Calculations on subsurface interstitial Si under the Pt(111) surface (2.1 Si atoms/nm², most stable site up to 2.15 Å deep) with BEEF-vdW on rescaled rev-vdW-DF2 geometries (remark: the same calculation in rev-vdW-DF2 missed its lab check on pure metals; metastable, as a structure with a displaced host atom lies lower) yield an absorption energy (Si taken from solid Si, negative if exothermic) of -1.50 eV and an E − E(Si on surface) of 0.00 eV. Calculations on an unsupported 1.7-nm-thick nanosheet with (100) faces, made of purple gold in Fm-3m, #225 (conduction along [011] at 300 K, 11 layers of atoms, each face ending in aluminum) with PBEsol + non-self-consistent spin-orbit coupling on rescaled r2SCAN geometries (remark: not checked against measurements) yield a width-normalized ballistic conductance of 13.7 G₀/nm, an area-specific ballistic conductance G<sub>bal</sub>/A of 0.626 ×10¹⁵ S/m², a Sharvin conductance per unit area relative to the bulk value of 0.941 and a conductivity relative to bulk at the same constant relaxation time of 0.684. With r2SCAN+rVV10, we obtain for one Sr atom on free-standing monolayer 1H-MoSe2 with two Se vacancies, one in each face and as close as they can be (where it lands) a Q<sub>B</sub>(Sr) of 1.50 e, a Hirshfeld-partitioned spin magnetization on Sr of 0.00 μB, a net spin moment of 0.0 μB, a minimum Sr–Se distance of 3.28 angstrom and a minimum Sr–Mo distance of 3.30 angstrom. Calculations on Ga on P's site in zinc-blende GaP in F-43m (net spin 1 μB at charge -1 and 0 μB at charge -2) with DFT-HSE06 yield a mass-weighted displacement ΔQ between charge states -1 and -2 of 2.19 amu^½ Å and a largest shift in atomic position between the relaxed -1 and -2 charge states of 0.11 angstrom.